the bcc W(110) / C40 NbSi2(0001) junction, listed from the bottom up, matched at 11:4 surface cells, strained by up to 2.1%, each crystal's close-packed rows turned from the last one's by 11°
functional: PBEsol + Landauer transport
remark: the same calculation in r2SCAN missed its lab check on sharp joins of pure metals; an idealized interface
resistance-area product: 2.68 fΩ m²
mean reflection coefficient for electrons arriving from the bottom W layer: 75.2 %
R̄ for electrons incident from the upper NbSi2: 40.3 %
Landauer conductance per unit cross-sectional area: 0.2156 ×10¹⁵ S/m²

4H-SiC (P63mc) with In on 6.25% of the C sites (3.0×10²¹ cm⁻³), periodic array of neutral dopants, site beside 4 Si (hexagonal), at the undoped r2SCAN lattice, site symmetry 3m, no spin-orbit coupling
functional: TASK on r2SCAN geometries
remark: not checked against measurements; another form is close in energy, and other methods may prefer it; the conduction band edge is ill-defined
ΔE on doping (lowest sublevel of the split CB edge, majority spin): -2.981 eV
spectral weight of the lowest level arising from conduction-band-edge splitting in the majority-spin channel: 10 %
shift ΔE of the second-lowest CBM-derived majority-spin level upon doping: -0.035 eV
spectral weight of the second-lowest level into which the conduction band edge splits (majority spin): 13 %
shift on doping of the third-lowest level into which the conduction band edge splits (majority spin): 0.174 eV
spectral weight of the third-lowest level into which the conduction band edge splits (majority spin): 44 %

Cl adatom on the Al-terminated (110) surface of Al3Ta
functional: r2SCAN+rVV10//rev-vdW-DF2
remark: the same calculation in rev-vdW-DF2 missed its lab check
adsorption energy (negative values indicate binding): -3.92 eV
energy of formation from HCl(g) and H2(g): -1.65 eV

the gas-phase reaction SiCl3(CH2CH2CH3) + Si(OH)2(OSiH3)2 → Si(OH)(OSiH3)2(OSiCl2(CH2CH2CH3)) + HCl, second reactant: a molecular model of a geminal silanol; surface modeled: silica
functional: transition-state theory with Eckart tunneling on PW6B95-D3(BJ)//ωB97X-D3(BJ)
remark: not checked against measurements; part of the path wasn't followed, so the barrier may be higher
common logarithm of the high-pressure limiting rate coefficient in cm³ molecule⁻¹ s⁻¹ at 100 °C: -24.4
common logarithm of the high-pressure limiting rate coefficient in cm³ molecule⁻¹ s⁻¹ at 200 °C: -23.0
common logarithm of the high-pressure limiting rate coefficient in cm³ molecule⁻¹ s⁻¹ at 300 °C: -22.0
common logarithm of the high-pressure limiting rate coefficient in cm³ molecule⁻¹ s⁻¹ at 400 °C: -21.3

gaseous SiBr3N(CH3)2
functional: ωB97X-D3(BJ)
permanent electric dipole moment (μ): 2.57 D

gas-phase dissociative electron attachment e⁻ + SbH2Me → SbHMe⁻ + H
functional: B2GP-PLYP-D3(BJ)//ωB97X-D3(BJ)
remark: not checked against measurements
thermodynamic threshold energy at 0 K: 1.71 eV

C on Se's site beside a vacancy of Se in the same plane in free-standing monolayer 2H-WSe2
functional: dielectric-dependent range-separated hybrid r2SCAN
remark: a charge is only barely stable
maximum stable charge state: 1 e
lowest stable charge state: -2 e

gaseous BH3(PMe3), name: trihydrido(trimethylphosphine)boron
functional: r2SCAN-D4//ωB97X-D3(BJ)
remark: not checked against measurements
vertical ionisation energy (VIE): 9.65 eV
IP_ad: 8.51 eV

single zirconium adatom on a suspended hexagonal SiO2 bilayer without defects
functional: RPBE on r2SCAN+rVV10 geometries
remark: not checked against measurements; assumes that the spin changes freely
Eb for penetration through the sheet, from the most stable site: 2.85 eV

monoclinic HfO2 [P21/c, No. 14], (Si_Hf + H_i) complex, charge -1, C1 symmetry, local vibrational mode: the highest of 6, mainly a stretch of Si-H
functional: DFT (r2SCAN)
wave number within the harmonic approximation: 2738 cm⁻¹
wavenumber ν̃ in the harmonic approximation for ²H on the defect's H site: 1969 cm⁻¹
harmonic frequency with the defect's ²⁸Si replaced by ³⁰Si: 2735 cm⁻¹

one Sn atom on free-standing monolayer 1T-HfS2 with one S vacancy in the upper face
functional: RPBE on r2SCAN+rVV10 geometries
remark: not checked against measurements; assumes that the spin changes freely
penetration barrier from above, relative to the landing site: 3.89 eV
penetration barrier from below, relative to the landing site: 2.74 eV

gaseous NiBr2
functional: r2SCAN-D4//PBE0-D3(BJ)
energy of the broken-symmetry singlet relative to the triplet: 53.8 kJ/mol

a-InGaZnO4 at a low density of 5.24 g/cm³, Ga atom (bonded to 4 O; 1.90 Å from the defect) at an O vacancy (charge +2; the missing O was bonded to 1 In and 2 Ga; nearest metals Ga at 1.9 Å, Ga at 2.0 Å, In at 2.6 Å, In at 3.0 Å and Zn at 3.5 Å)
functional: LAK on r2SCAN geometries
remark: such values missed their lab check; a learned potential made the glass
C_Q(⁷¹Ga): 24.6 MHz

a free-standing (10-10) film of 6 cation layers cut from wurtzite (P63mc) GaN, 2×1 cell, with 5 H2O taken up on each face per 33 Å² cell
functional: one-shot HSE06 on r2SCAN+rVV10 orbitals and geometries
remark: not checked against measurements; some molecules are loosely bound and turn easily; sensitive to the arrangement of H; the k-mesh can miss a band edge
mean ionization potential (IP) of the top and bottom surfaces: 7.60 eV
Eea averaged over the two sides: 4.14 eV
computed Eg (counting any surface states): 3.46 eV

exchange reaction MoF6(g) + Al(CH3)2Cl(g) → MoClF5(g) + Al(CH3)2F(g)
functional: ωB97M-V//ωB97X-D3(BJ)
remark: not checked against measurements
enthalpy of the singlet transition state for step 1 of 2 relative to the separated reactants at 298 K: -8.5 kJ/mol

AlAs [F-43m, No. 216], shear displacement of 1/2[1-10] across the (111) slip plane, shuffle plane, 3% tension along the slip-plane normal, work done against that constant stress included
functional: DFT (r2SCAN)
remark: not checked against measurements
γus (normal and lateral relaxation): 1175 mJ/m²
normalised shear displacement at the peak of the γ-line, relaxed laterally and along the normal: 0.5